First-principles data

Task: estimate the r2SCAN+rVV10 result for the etch step (*O)3Si(OH) + HF(g) + NH3(g) → (*O)2SiF(OH) + *OH + NH3(g) (HF breaking the Si-O back bond, with NH3 as the proton's relay) on silanol-terminated alpha-cristobalite SiO2 (101) surface, 4.9 OH nm⁻², all single silanols (in-plane supercell area: 1.63 nm2) (remark: this method missed its lab check on barriers; a barrierless path may exist; a higher saddle may lie on the way; the product is barely a minimum; the saddle covers only a later part of the step; the saddle covers only part of the step).
Answer: reverse barrier (from the adsorbed products) 0.00 eV

Task: estimate the RPBE//r2SCAN+rVV10 result for the etch step *Al + *OH + HF(g) + HF(g) → *Al-F + HF(g) + H2O(g) (HF turning OH into H2O, with a second HF as the proton's relay) on hydroxylated α-Al2O3(0001), with 15.3 bridging OH per nm² (1.37 nm² cell) (remark: not checked against measurements; a barrierless path may exist; a higher saddle may lie on the way; a lower path may exist; a surface atom is also pulled from its site; the saddle covers only a later part of the step; the saddle covers only part of the step).
Answer: reverse barrier (from the adsorbed products) 0.86 eV

Task: estimate the ωB97M-V//r2SCAN+rVV10 result for the reaction OH* + H2S → SH* + H2O (surface group's replacement) on hexagonal wurtzite ZnO(0001) surface hydroxylated with 5.6 bridge-bonded OH per nm² (1.08 nm² simulation cell) (remark: not checked against measurements; a barrierless path may exist; a higher saddle may lie on the way; the polar slab has an unscreened field; the product isn't quite the equation's; the saddle covers only a later part of the step; the saddle covers only part of the step).
Answer: reverse barrier (from the adsorbed products) 0.35 eV

Q: What does RPBE//r2SCAN+rVV10 give for the reaction NH3(g) + H* → NH2* + H2(g) (exchange with a surface group; the molecule's H atom bonds to the surface group's H atom, and the rest of the molecule stays on the surface) at a surface Al atom on otherwise clean AlN(10-10) surface (1.23 nm² simulation cell) (remark: not checked against measurements; a higher saddle may lie on the way; the barrier may be largely the molecule's release from another site; the saddle covers only a later part of the step; the saddle covers only part of the step; the saddle may be that of another motion)?
A: The reverse barrier (from the adsorbed products) is 0.03 eV.

Task: estimate the HSE06-D3(BJ)//r2SCAN+rVV10 with a CCSD(T) cluster correction result for the etch step (*N)2(*NH)Si(OH) + HF(g) → (*N)2SiF(OH)···*NH2 (HF adding across the Si-N back bond (to *NH)) on (0001) face of beta-Si3N4 carrying 6.0 OH and 6.0 NH groups per square nanometer (lateral cell size: 1.50 nm²) (remark: r2SCAN+rVV10 missed its lab check on barriers; the surface is metastable, as it has a lower form).
Answer: reverse barrier 0.25 eV

Task: estimate the r2SCAN+rVV10 result for a near-interface Si DB (back bonds to 2 Si + 1 O) in HfO2/SiO2/Si(001) model 2 (0.5 Å into the Si from interface 1, the upper (001) face of Si against SiO2, total charge 0, reaction: Si• + HF → Si-F + H) (remark: one path at one site in one model; the released atom ends up bonded, not free; not checked against measurements).
Answer: reverse barrier 2.99 eV

Q: What does ωB97M-V//r2SCAN+rVV10 give for the reaction BCl2* + H* → BCl* + HCl(g) (elimination from an adsorbed fragment; the group's Cl leaves with the other site's H, and its B atom bonds to that site) at the two atoms of one dimer (Ge-BCl2 and Ge-H) on otherwise H-covered Ge(001)-2×1 (2.56 nm² cell) (remark: not checked against measurements; other bonds change too)?
A: The reverse barrier (from the adsorbed products) is 0.48 eV.

Q: What does RPBE//r2SCAN+rVV10 give for the etch step (*Si)3SiH + Br(g) → (*Si)3Si• + HBr(g) (Br• taking H) on Si(111):H (1 H per top Si) (lateral cell size: 1.15 nm²) (remark: r2SCAN+rVV10 missed its lab check on barriers; a barrierless path may exist; semilocal DFT tends to lower or remove radicals' barriers; the product is barely a minimum; the saddle may be that of another motion)?
A: The reverse barrier (from the adsorbed products) is 0.00 eV and the overall barrier (largest rise from any state to a later one, desorption included) is 0.08 eV.

Task: estimate the DFT-HSE06 result for normal Si-O bond near the interface of a-HfO2 on a-SiO2 (1.3 Å into the amorphous SiO2 from interface 1, total charge 0, reaction: among the atoms of Si-O + HCl, a step that breaks Cl-H and forms O-H and Si-Cl) (remark: one path at one site in one model; a more direct path may be much lower; the climb out of an intermediate well exceeds this barrier; more than one step, with one saddle converged; not checked against measurements).
Answer: reverse barrier 0.18 eV

Q: What does HSE06-D3(BJ)//r2SCAN+rVV10 give for the etch step SOCl2(g) → Cl (on 4 Sr) + SOCl (on 1 O and 3 Sr), with the surface's Ti-O, Sr-O, Sr-O and Sr-O parted (SOCl2 breaking its S-Cl bond) on bare (001) face of tetragonal-phase SrTiO3, terminated by a SrO plane (in-plane supercell area: 1.21 nm2) (remark: not checked against measurements; a higher saddle may lie on the way; a lower path may exist; the path starts from an adduct; the saddle covers only a later part of the step; the saddle covers only part of the step; the saddle may be that of another motion)?
A: The reverse barrier is 0.98 eV.

Q: What does HISS give for a Ge dangling bond (backed by two Si and one Ge) near the interface of SiO2 on relaxed Si0.5Ge0.5(001) (0.5 Å into the Si0.5Ge0.5 from interface 2, total charge 0, reaction: Ge• + NH3 → Ge-NH2 + H) (remark: one path at one site in one model; the bonds that change differ from those named; the released atom ends up bonded, not free; not checked against measurements)?
A: The reverse barrier is 0.61 eV.

Task: estimate the DFT-HSE06 result for a Si dangling bond with two Si and one O back-bonds near the SiO2/Si(001) interface (model 3) (0.7 Å into the Si from interface 2, total charge 0, reaction: Si-H + HF → Si-F + H2) (remark: one path at one site in one model; an end point may not be fully relaxed; the products have a lower arrangement; not checked against measurements).
Answer: reverse barrier 1.49 eV and reaction energy (final less initial state) -0.15 eV

Q: What does RPBE//r2SCAN+rVV10 give for the reaction MoO2Cl2 → MoO2Cl* + Cl* (dissociative adsorption) on bare Au(111) (1.16 nm² cell) (remark: r2SCAN+rVV10 missed its lab check on barriers; a higher saddle may lie on the way; the saddle covers only a later part of the step; the saddle covers only part of the step)?
A: The reverse barrier is 0.07 eV.

Q: What does rev-vdW-DF2//r2SCAN+rVV10 give for the reaction AlMe3 → AlMe2* + Me* (dissociative adsorption) on Ru(0001), with a quarter layer of O in hcp hollows (2×2) (1.01 nm² cell) (remark: r2SCAN+rVV10 missed its lab check on barriers; a barrierless path may exist; a higher saddle may lie on the way; the saddle covers only a later part of the step; the saddle covers only part of the step)?
A: The reverse barrier is 0.53 eV.

Q: What does DFT-r2SCAN give for Si dangling bond with two Si and one O back bonds near the Si(001)/Al2O3 interface (0.6 Å into the Si from interface 2, the lower (001) face of Si against Al2O3, total charge 0, reaction: Si• + NH3 → Si-NH2 + H) (remark: one path at one site in one model; the bonds that change differ from those named; the released atom ends up bonded, not free; not checked against measurements)?
A: The reverse barrier is 1.02 eV.

Task: estimate the DFT-r2SCAN result for an O vacancy near the interface of GeO2 on Ge(001) (1.9 Å into the amorphous GeO2 from interface 1, total charge 0, reaction: Ge-Ge + HF → Ge-F + H-Ge) (remark: one path at one site in one model; an end point may not be fully relaxed; the products have a lower arrangement; not checked against measurements).
Answer: reverse barrier 1.32 eV and reaction energy (final less initial state) 0.46 eV

Task: estimate the DFT-HSE06 result for a dangling bond on a Ge atom back-bonded to two Ge and one Si, near the interface between SiO2 and unstrained Si0.25Ge0.75(001) (0.5 Å into the Si0.25Ge0.75 from interface 2, total charge 0, reaction: Ge-H + HF → Ge-F + H2) (remark: one path at one site in one model; the products have a lower arrangement; not checked against measurements).
Answer: reverse barrier 1.07 eV and reaction energy (final less initial state) 0.63 eV

Task: estimate the DFT-r2SCAN result for a near-interface oxygen vacancy in the Al2O3/As-terminated GaAs(001) stack (2.5 Å into the amorphous Al2O3 from interface 1, the upper As-terminated (001) face of GaAs against Al2O3, total charge +1, reaction: H in the O vacancy → the vacancy + H on a nearby anion) (remark: one path at one site in one model; the products have a lower arrangement; not checked against measurements).
Answer: reverse barrier 0.58 eV and reaction energy (final less initial state) 1.57 eV

Task: estimate the DFT-HSE06 result for vacant O site near the boundary between non-crystalline HfO2 and non-crystalline Al2O3 (0.1 Å into the amorphous Al2O3 from interface 1, total charge +2, reaction: H in the O vacancy + H on a nearby anion → the vacancy + H2) (remark: one path at one site in one model; the vacancy has moved by the end; not checked against measurements).
Answer: reverse barrier 1.28 eV and reaction energy (final less initial state) -0.87 eV

Q: What does rev-vdW-DF2//r2SCAN+rVV10 give for the etch step PF3(g) → F (on 2 Ga) + PF2 (on 1 Ga and 1 O), with the surface's Ga-O parted (PF3 breaking its P-F bond) on pristine (010) facet of β-phase Ga2O3 (lateral cell size: 1.37 nm²) (remark: not checked against measurements; the path starts from an adduct; the saddle covers only a later part of the step; the saddle covers only part of the step; the surface is metastable, as it has a lower form)?
A: The reverse barrier is 1.78 eV.

Task: estimate the DFT-r2SCAN result for a Si dangling bond (backed by three Si) near the interface of HfO2 on Si(001) (0.7 Å into the Si from interface 2, the lower (001) face of Si against HfO2, total charge 0, reaction: Si-Cl + H2O → Si-OH + HCl) (remark: one path at one site in one model; an end point may not be fully relaxed; more than one step, with one saddle converged; the path dips below its end; not checked against measurements).
Answer: reverse barrier 1.30 eV

Task: estimate the rev-vdW-DF2//r2SCAN+rVV10 result for the etch step (*Ge)SiCl3 + Cl(g) → *Ge• + SiCl4(g) (Cl• breaking the last Si-Ge back bond, from the Si side; once the site has reacted with 2 Cl2) on Si0.5Ge0.5(100)-(2×1) with its dimer atoms each bearing one Cl (at a site where one Si atom starts bonded to Cl at 2.07, Cl at 2.07, Cl at 2.09, Cl at 2.68, Ge at 2.55 Å, 1.22 nm² cell) (remark: r2SCAN+rVV10 missed its lab check on barriers; includes the strain of a crowded layer; one random arrangement of the alloy; other bonds change too; semilocal DFT tends to lower or remove radicals' barriers).
Answer: reverse barrier (from the adsorbed products) 4.33 eV

Task: estimate the r2SCAN+rVV10 result for an As dangling-bond centre with one As, one Ga and one In neighbour near the interface of Al2O3 and As-terminated In0.5Ga0.5As(001) (1.4 Å into the In0.5Ga0.5As from interface 2, the lower As-terminated (001) face of In0.5Ga0.5As against Al2O3, total charge 0, reaction: As-H + H2O → As-OH + H2) (remark: one path at one site in one model; an end point may not be fully relaxed; may include a change elsewhere in the stack; more than one step, with one saddle converged; not checked against measurements).
Answer: reverse barrier 0.46 eV

Q: What does r2SCAN+rVV10 give for the etch step *Hf + *OH + HF(g) + NH3(g) → *Hf-F + H2O(g) + NH3(g) (HF turning OH into H2O, with NH3 as the proton's relay) on hydroxylated m-HfO2(001) (7.6 bridging OH nm⁻²) (in-plane supercell area: 1.06 nm2) (remark: not checked against measurements; a barrierless path may exist; a higher saddle may lie on the way; the product is barely a minimum; the saddle covers only a later part of the step; the saddle covers only part of the step)?
A: The reverse barrier (from the adsorbed products) is 0.01 eV.